Simulation summary

atomic H on Cp-precovered Ir(211) (1.6 Cp/nm²), simulation cell of 1.82 nm² in the surface plane | r²SCAN+rVV10//rev-vdW-DF2 (remark: the same calculation in rev-vdW-DF2 missed its lab check on clean surfaces; the clean surface's cell may differ in width) | adsorption energy difference from the bare surface (positive if weaker) 0.02 eV
SiH3SiH2 on Rh(211) in the presence of preadsorbed acac (1.7 ligands/nm²), 1.78 nm² cell, acac: acetylacetonate | RPBE//rev-vdW-DF2 (remark: the same calculation in rev-vdW-DF2 missed its lab check on clean surfaces; an adsorbed state may be short-lived; the clean surface was searched harder than the layer; the clean surface's cell may differ in width) | adsorption energy difference from the bare surface (positive if weaker) 1.06 eV
NH2NH adsorbed on Mo(321) with a precoverage of 3.0 (CH3)3CN nm⁻², simulation cell of 1.67 nm² in the surface plane | RPBE//rev-vdW-DF2 (remark: the same calculation in rev-vdW-DF2 missed its lab check on clean surfaces; the layer rearranges into a lower form than its reference; the search may have missed a lower arrangement of the layer; the clean surface's cell may differ in width) | adsorption energy difference from the bare surface (positive if weaker) 0.76 eV